Calculated properties

ωB97M-V//PBE0-D3(BJ) run on the gas-phase reaction SiMe(NMe2)3 → Si(NMe2)3 + Me finished: DH_298 (bond dissociation enthalpy) = 397.6 kJ/mol, Gibbs free energy of reaction at 298 K and 1 bar = 345 kJ/mol, Gibbs free energy of reaction at 500 K and 1 bar = 309 kJ/mol, Gibbs free energy of reaction at 700 K and 1 bar = 273 kJ/mol
ωB97M-V//PBE0-D3(BJ) run on gas-phase reaction GeHMe3 → GeHMe2 + Me finished: DH_298 (bond dissociation enthalpy) = 333.7 kJ/mol, Gibbs free energy of reaction at 298 K and 1 bar = 283 kJ/mol, Gibbs free energy of reaction at 500 K and 1 bar = 249 kJ/mol, Gibbs free energy of reaction at 700 K and 1 bar = 214 kJ/mol